| Compound | Symmetry | System | Method | Remark | Result |
|---|---|---|---|---|---|
| Sr2Pd4SnSb3 | P-4m2 | neutral O interstitial, 30-atom cell, from the pure elements | MACE-MPA-0 (machine-learned potential) | - | defect formation enthalpy ΔHf -2.2 eV |
| Ba2AuN2 | C2/c | (010) surface, 4.3 Å film | HSE06 hybrid DFT | doubtful: it includes the strain energy of another functional's geometry | specific surface energy 0.5 J/m2 |
| Sc3Se2S2 | C2/m, #12 | (001) slab, 19.1 Å thick film | r2SCAN meta-GGA | - | workfunction 4.3 eV |
| Cr2Ag2SbS6 | C2/m, #12 | (010) slab, 16.1 Å thick film | LDA+U | doubtful: it includes the strain energy of another functional's geometry | specific surface energy 0.7 J/m2 |
| Mo4C3Si | Pmm2, #25 | B dopant on a C site (site 2 of 3), 16.7% B doping | PBEsol+DMFT | - | largest persistent d-electron local moment in the paramagnet 0.097 Bohr magnetons; max. d-shell μ_inst 1.724 Bohr magnetons |
| RhAsTe | - | (001)-oriented slab, around 12 angstroms thick, outermost arsenic swapped out for antimony | HISS | - | calculated direct gap Eg,dir 0.843 eV |
| BaSrZnSeO6 | F-43m, #216 | - | HSE06 hybrid DFT | - | conduction-band effective mass 0.23 m_0 |
| YMnC2 | P63/mmc | - | DFT (PBEsol) | - | magnetization M 0.4 Bohr magnetons per atom |
| MnFeSi | P-62m, #189 | - | r2SCAN meta-GGA | - | transverse wave speed cT in a polycrystalline solid 3.675 km s⁻¹; Debye temperature from elastic wave velocities 530.8 K |
| MnCo5Ga6 | Immm, #71 | - | MACE-MPA-0 (machine-learned potential) | without LO-TO splitting | top zone-centre optical mode 258 cm^-1 |
| MgZrN2 | - | (001)-oriented slab, approximately 11 Å in thickness, {11-20}-oriented in the parent hexagonal frame, cadmium in place of the outermost magnesium | DFT (PBEsol) | - | CBM depth below vacuum 2.6 eV |
| ZrSeTe | P21/m, #11 | Br dopant on a Te site, 12.5% Br doping | r²SCAN+D3(BJ) | - | unit-cell edge length a 6.583 Å; unit cell dimension b 3.872 Å; lattice parameter c 6.692 Å; ⟨d⟩ from the doped site to its 3 NNs 2.869 Å; volume change per atom -1.169 % |
| Pt2InS3 | P-3m1, #164 | Cd dopant on an In site, 16.7% Cd doping | rSCAN | - | DOS within ~0.4 eV of EF 0.273 states/eV per atom |
| Hf6Ir5Rh | P-1 | neutral Ir-on-Hf antisite (site 1 of 3), 24-atom cell | HSE06 hybrid DFT | - | DOS within ~0.4 eV of EF 0.376 states/eV per atom |
| LaMnRuP2 | I-4m2, #119 | - | DFT (PBEsol) | - | bulk modulus 123 GPa |
| Sr3AgIn | Cmcm, #63 | (001) slab, 8.5 Å thick film | r2SCAN meta-GGA | - | specific surface energy 0.5 J/m2 |
| Cu2HgGeSSe3 | Cm, #8 | (010) slab, 4.0 Å thick film | PET-MAD-S 1.6 (machine-learned potential) | - | specific surface energy 0.4 J/m2 |
| CaLa5S8 | I-4, #82 | neutral Ca on the La site (site 1 of 2), 28 atoms/cell | r2SCAN meta-GGA | - | average outward movement of the atoms coordinating the defect site 0.002 Å; maximum host-atom displacement 0.053 Å |
| BaSn5Te6 | C2/m, #12 | - | DFT-LDA | doubtful: it includes the strain energy of another functional's geometry | formation enthalpy -0.5 eV per atom |
| BaPtPdAl2 | Cmme, #67 | - | MACE-MPA-0 (machine-learned potential) | - | formation enthalpy -0.8 eV per atom |
| TlCrF6 | R-3, #148 | neutral F vacancy defect, 32 atoms/cell | PBEsol+DMFT | - | largest persistent d-electron local moment in the paramagnet 2.952 Bohr magnetons; max. d-shell μ_inst 3.044 Bohr magnetons |
| Sc3PdGe3 | C2/m, #12 | - | r²SCAN+rVV10 | - | formation enthalpy -1.0 eV per atom |
| MgScPd4Sn2 | R-3m, #166 | (11-20) slab, 9.1 Å thick film | r2SCAN meta-GGA | - | specific surface energy 1.1 J/m2 |
| Fe2AlSi | P4/mmm, #123 | (110) slab, 3.9 Å thick film | HSE06 hybrid DFT | doubtful: it includes the strain energy of another functional's geometry | specific surface energy 0.9 J/m2 |